Computed values

r2SCAN run on BePb4S5 (space group Immm) finished: E_form = -0.5 eV atom⁻¹
N12 run on S4SnZn2 (space group #82) (remark: doubtful: it includes the strain energy of another functional's geometry) finished: E_form = -0.6 eV atom⁻¹
r2SCAN run on BLi2 (space group #166) finished: E_form = -0.1 eV atom⁻¹
OFR2 run on NiAuIn (space group Imma) finished: E_form = -0.2 eV atom⁻¹
HSE06 run on Ba2NiZn (space group #160) finished: E_form = -0.1 eV atom⁻¹
HSE06 run on SrAgZn (space group Imm2) (remark: doubtful: it includes the strain energy of another functional's geometry) finished: E_form = -0.2 eV atom⁻¹
LDA run on Rh2Sb (space group #225) finished: E_form = -0.3 eV atom⁻¹
HSE06 run on AuCuSc10 (space group #139) finished: E_form = -0.2 eV atom⁻¹
LDA run on HfRuIrIn (space group F-43m) finished: E_form = -0.6 eV atom⁻¹
r2SCAN run on CdZnSSe (space group P-4m2) finished: E_form = -0.8 eV atom⁻¹
r2SCAN+rVV10 run on HfSe10W4 (space group #164) finished: E_form = -0.5 eV atom⁻¹
optB88-vdW run on LaPPd (space group #109) finished: E_form = -1.3 eV atom⁻¹
LDA run on Ba2CdSn2Zn (space group #12) (remark: doubtful: it includes the strain energy of another functional's geometry) finished: E_form = -0.5 eV atom⁻¹
r2SCAN+SOC run on CNNb3Ta (space group #8) (remark: doubtful: it includes the strain energy of another functional's geometry) finished: E_form = -0.7 eV atom⁻¹
WC run on O12WY6 (space group #148) (remark: doubtful: it includes the strain energy of another functional's geometry) finished: E_form = -3.5 eV atom⁻¹ [lab value: formation enthalpy -6694 kJ/mol, or -3.6515 eV/atom]
HSE06 run on As4BeCdGe2 (space group #121) finished: E_form = -0.2 eV atom⁻¹
HSE06 run on CoFeHfMn2Si4Zr (space group #3) (remark: doubtful) finished: E_form = -0.5 eV atom⁻¹
TPSS run on AsBePSn (space group #24) (remark: doubtful: it includes the strain energy of another functional's geometry) finished: E_form = -0.2 eV atom⁻¹
PBEsol run on C4Ta2TiW (space group #38) finished: E_form = -0.2 eV atom⁻¹
PBEsol run on Sc4GaN5 (space group Immm) finished: E_form = -1.7 eV atom⁻¹
rVV10 run on Bi4P2S3 (space group #164) finished: E_form = -0.2 eV atom⁻¹
r2SCAN+D3(BJ)-ATM run on AgIn2NaS2Te2 (space group #5) finished: E_form = -0.7 eV atom⁻¹
HSE06 run on Ti2S (space group P-3m1) (remark: doubtful: it includes the strain energy of another functional's geometry) finished: E_form = -1.0 eV atom⁻¹
r2SCAN run on Br4CdCl2IrRb (space group #5) finished: E_form = -1.2 eV atom⁻¹